DFT results

Within r2SCAN, a sheet of Bi₄Sb₂Te₃S₆ (remark: doubtful: it includes the strain energy of another functional's geometry) is found to have a ΔE_mix vs. isostructural 2D Bi₄Sb₂Te₉ and 2D Bi₄Sb₂S₉ of 36.89 meV/atom.
A sheet of Bi₄Sb₂Te₇S₂ was studied in PET-OMAD-S (machine-learned potential), where its ΔE_mix vs. isostructural 2D Bi₄Sb₂Te₉ and 2D Bi₄Sb₂S₉ equals 17.73 meV/atom.